DFT results

Crystal, Method, Remark, log10 of the reverse reaction rate per site in s⁻¹ at unit coverages and 300 °C
reaction between adsorbed Ti(CH3)Cl3 and adsorbed H giving adsorbed TiCl3 and adsorbed CH4 on Si-terminated C49-TiSi2(021) (indexed with a < c < b), harmonic transition-state theory on rev-vdW-DF2, this method missed its lab check on barriers; the surface itself rearranges; DFT didn't follow the whole path, -3.1